First-principles data

Within r2SCAN meta-GGA, As substituting for Ge (site 2 of 2) in Ba4Ge2O (P21/m) (12.5% As) is found to have a N(E) within ~0.4 eV of EF of 0.327 states/eV per atom.
A Mn_Cr center in Al₅Cr (C2/c) (sublattice concentration 1/6) was studied in MS-B86bl, where its N(E) within ~0.4 eV of EF equals 0.355 states/eV per atom, its near-EF spin polarization equals 7.59 %, its M_tot per cell equals 4.21 μB and its largest atomic spin magnetic moment equals 1.782 μB.
Within HISS, a V_B[0] center in IrFeB (Fdd2) (calculated in a cell of 24 atoms) is found to have a N(E) within ~0.4 eV of EF of 0.224 states/eV per atom, a near-EF spin polarization of -31.99 %, a M_tot per cell of 26.5 μB and a largest atomic spin magnetic moment of 3.391 μB.
A Rb_Ba center in ordered Ba₀.₅Sr₀.₅PtGa (P3̄m1) (sublattice concentration 1/4) was studied in SOGGA, where its N(E) within ~0.4 eV of EF equals 0.594 states/eV per atom.
Ti2VSe6 (C2/m) was studied in r2SCAN+D3(BJ), where its N(E) within ~0.4 eV of EF equals 0.359 states/eV per atom, its near-EF spin polarization equals 55.49 %, its G_VRH equals 17.70 GPa, its Hill-averaged Young's modulus equals 45.77 GPa, its largest atomic spin magnetic moment equals 1.407 μB and its Voigt-Reuss-Hill Poisson ratio ν_VRH equals 0.292.
An In_Au center in AuNi₂Se₃ (P3̄m1) (sublattice concentration 1/6) was studied in DFT-LDA, where its N(E) within ~0.4 eV of EF equals 0.340 states/eV per atom.
Within r2SCAN+D3(BJ), a N_O center (next to 2 Mg and 2 V) in V₂MgO₄ (Imma) (sublattice concentration 1/16) is found to have a N(E) within ~0.4 eV of EF of 0.301 states/eV per atom, a near-EF spin polarization of 99.94 %, a M_tot per cell of 15 μB and a largest atomic spin magnetic moment of 1.808 μB.
Al₃Ta₅ (Cmmm) was studied in HSE06 hybrid DFT, where its N(E) within ~0.4 eV of EF equals 0.432 states/eV per atom.